Computed values

PET-MAD-S 1.6 (machine-learned potential) predicts that ZrTiN [Cmmm] has a formation energy of -1.43 eV per atom. PBE+D3(BJ) predicts that a 2D sheet of SbAsP2 [P1] (thickness 1 layer) has a formation energy of 0.26 eV per atom. RPBE predicts that ScInGaN3 [P3m1] (remark: doubtful: it includes the strain energy of another functional's geometry) has a formation energy of -0.47 eV per atom. PET-OMat-S+D3(BJ) (machine-learned potential) gives MoSeTe [P6_3mc] a formation energy of -0.46 eV per atom. SevenNet-0 (machine-learned potential) predicts that CoAgSb2 [P-3m1] has a formation energy of -0.07 eV per atom. PBE gives TaSiC2 [P6_3mc] a formation energy of 0.08 eV per atom. PBE+D3(BJ) gives a 2D sheet of Pt4Se5STe2 a formation energy of -0.27 eV per atom. LDA gives ordered Hf0.8Zr0.2C [R-3m] (remark: doubtful: it includes the strain energy of another functional's geometry) a formation energy of -1.02 eV per atom. PBE predicts that Hf6TaC7 [C2/m] has a formation energy of -0.98 eV per atom. PBE+D3(BJ) gives HfSnSe4 [P2/m] a formation energy of -0.80 eV per atom. rVV10 predicts that VMo3S8 [Pm] has a formation energy of -0.83 eV per atom. PBE+D3(BJ) predicts that MgZnSSe [R3m] (remark: doubtful: it includes the strain energy of another functional's geometry) has a formation energy of -1.00 eV per atom. r²SCAN gives PbSnSTe [R3m] (remark: doubtful: it includes the strain energy of another functional's geometry) a formation energy of -0.45 eV per atom. MACE-MPA-0 (machine-learned potential) predicts that ordered Mg0.4Zn0.6O [Cm] has a formation energy of -2.05 eV per atom. PET-OMat-S (machine-learned potential) gives HfZnGa [P-62m] a formation energy of -0.26 eV per atom. PBEsol gives Cd2Zn3S3Te2 [R3m] a formation energy of -0.51 eV per atom.